First-principles data

In experiments on Ba (Im-3m), the shear modulus is 4.84 GPa, the Young's modulus is 12.65 GPa (polycrystal, 298 K), the Poisson's ratio is 0.276 (bcc (A2)), the density is 3.6 g/cm³ (bcc) and the bulk modulus is 10.3 GPa (300 K). r2SCAN predicts that elemental barium-I has a shear modulus G of 5.9 GPa, an elastic modulus (E) of 14.4 GPa, a Poisson's ratio of 0.22, a mass density of 3.51 g/cm3, a hydrostatic bulk modulus of 8.5 GPa and an elastic anisotropy index Aᵁ of 1.4.

r2SCAN predicts that WNiRh2 intermetallic (No. 59) has a shear modulus G of 112 GPa, an elastic modulus (E) of 298 GPa, a Poisson's ratio of 0.33, a mass density of 14 g/cm3, a hydrostatic bulk modulus of 293 GPa and an elastic anisotropy index Aᵁ of 0.18.

r2SCAN predicts that SrPdZn3 intermetallic (No. 63) has a shear modulus G of 17.0 GPa, an elastic modulus (E) of 46.7 GPa, a Poisson's ratio of 0.38, a mass density of 6.47 g/cm3, a hydrostatic bulk modulus of 62.1 GPa and an elastic anisotropy index Aᵁ of 2.0.

In experiments on BaS3 (P-421m), the density is 3.94 g/cm³ (single crystal, X-ray density, X-ray diffraction). r²SCAN+rVV10 predicts that barium trisulfide (No. 41) has a shear modulus G of 7.4 GPa, an elastic modulus (E) of 20.5 GPa, a Poisson's ratio of 0.39, a mass density of 3.49 g/cm3, a hydrostatic bulk modulus of 30.8 GPa and an elastic anisotropy index Aᵁ of 5.1.

r2SCAN predicts that LaY3Mg (C2/m) has a shear modulus G of 23.1 GPa, an elastic modulus (E) of 57.4 GPa, a Poisson's ratio of 0.24, a mass density of 4.39 g/cm3, a hydrostatic bulk modulus of 36.6 GPa and an elastic anisotropy index Aᵁ of 1.1.

r2SCAN gives La2Pd3ZnGe4 (lanthanum palladium zinc germanide) (No. 115) a shear modulus G of 40.6 GPa, an elastic modulus (E) of 108 GPa, a Poisson's ratio of 0.33, a mass density of 8.11 g/cm3, a hydrostatic bulk modulus of 109 GPa and an elastic anisotropy index Aᵁ of 0.43.

r2SCAN gives PrFe4B4 (P42/n) a shear modulus G of 110 GPa, an elastic modulus (E) of 268 GPa, a Poisson's ratio of 0.21, a mass density of 6.86 g/cm3, a hydrostatic bulk modulus of 156 GPa and an elastic anisotropy index Aᵁ of 0.24.

r²SCAN+U gives Sr3Mn2ZrO9 (strontium manganese zirconium oxide) (No. 164) a shear modulus G of 115 GPa, an elastic modulus (E) of 284 GPa, a Poisson's ratio of 0.23, a mass density of 5.64 g/cm3, a hydrostatic bulk modulus of 177 GPa and an elastic anisotropy index Aᵁ of 0.02.